Computed values

wurtzite GaN (P63mc), interstitial Ru, net spin 1 μB at charge +1 and 0 μB at charge 0, in a metastable form at charge 0; HISS (remark: one charge is never the lowest (negative U); a lower electronic state was found; such values missed their lab check); vertical electron photoionization energy of the defect in charge state 0 1.63 eV; photon energy of vertical emission on hole capture at charge 0, if radiative 2.43 eV
monoclinic ZrO₂ (P2₁/c), osmium-for-zirconium substitution, net spin 1 μB at charge -3 and 0 μB at charge -4, in a metastable form at charge -4; DD-r2SCAN (remark: one charge is never the lowest (negative U); it has rearranged away from the named sites; such values missed their lab check); vertical electron photoionization energy of the defect in charge state -4 1.17 eV
HfZrO₄ (Pc), cobalt-for-hafnium substitution, net spin 5 μB at charge 0 and 4 μB at charge -1; r²SCAN (remark: the same atoms are lower as another defect; the spin is unsure; the host also self-traps holes; such energies were too low in their lab check); vertical hole photoionization energy of the defect in charge state 0 1.28 eV
HfO₂ (Pca2₁), titanium-for-hafnium substitution, net spin 1 μB at charge -1 and 2 μB at charge -2; HSE06 (remark: such energies were too low in their lab check); vertical electron photoionization energy of the defect in charge state -2 1.84 eV; photon energy of vertical emission on hole capture at charge -2, if radiative 4.25 eV
β-Si₃N₄ (P6₃/m), phosphorus-for-nitrogen substitution, on the N site with 3 Si neighbours at a mean 1.74 Å, net spin 0 μB at charge 0 and 1 μB at charge -1; HISS (remark: one charge is never the lowest (negative U); such values missed their lab check); vertical electron photoionization energy of the defect in charge state -1 2.75 eV; photon energy of vertical emission on hole capture at charge -1, if radiative 3.88 eV
InGaZnO4 (P2/m), N on O's site, with its cations ordered, on the O site with 2 Ga + 2 Zn neighbours at a mean 2.03 Å, net spin 1 μB at charge 0 and 0 μB at charge -1; r²SCAN (remark: such energies were too low in their lab check); vertical electron photoionization energy of the defect in charge state -1 1.29 eV; photon energy of vertical emission on hole capture at charge -1, if radiative 0.50 eV
diamond cubic Si (Fd-3m), Te on Si's site next to a vacancy of Si, net spin 1 μB at charge -1 and 0 μB at charge -2; r²SCAN (remark: it has rearranged away from the named sites; such energies were too low in their lab check); vertical electron photoionization energy of the defect in charge state -2 0.16 eV; photon energy of vertical emission on hole capture at charge -2, if radiative 0.62 eV
alpha-Al2O3 (R-3c), interstitial O, net spin 0 μB at charge 0 and 1 μB at charge -1; r²SCAN (remark: one charge is never the lowest (negative U); such energies were too low in their lab check); vertical electron photoionization energy of the defect in charge state -1 6.12 eV; photon energy of vertical emission on hole capture at charge -1, if radiative 1.03 eV
alpha-quartz SiO₂, interstitial copper, net spin 0 μB at charge +1 and 1 μB at charge 0; HSE06 (remark: one charge is never the lowest (negative U); such energies were too low in their lab check); vertical electron photoionization energy of the defect in charge state 0 4.21 eV; photon energy of vertical emission on hole capture at charge 0, if radiative 3.61 eV